Calculated properties

Task: estimate the PBEsol result for ScZrRhCu (F-43m) (+1.5% biaxial strain in the (001) plane).
Answer: cell volume per atom 16.9 Å^3/atom

Q: What does r2SCAN give for BaPb<sub>3</sub>S<sub>4</sub> (Cmmm, orthorhombic) (+1.6% [010] uniaxial strain)?
A: The lowest zone-center optical phonon frequency (negative if imaginary) is -91.63 cm^-1.

Q: What does TPSSh give for scheelite-type barium molybdate (+1.5% equibiaxial strain in (001))?
A: The calculated bandgap is 5.07 eV.
In the lab, unstrained BaMoO4 (scheelite, I41/a) shows an optical gap of 4.5 eV (powder, ball-milled 5 h at 500 rpm, crystallite size 24 nm, UV-Vis absorption).

Q: What does r2SCAN+rVV10 give for Ti<sub>2</sub>CoGa<sub>3</sub> (P4/mmm, tetragonal)?
A: The near-Fermi-level density of states (DOS, window half-width ≈ 0.4 eV) is 0.609 states/eV per atom, the spin polarization near the Fermi level is -8.95 % and the maximum site-projected spin moment is 0.754 μ_B.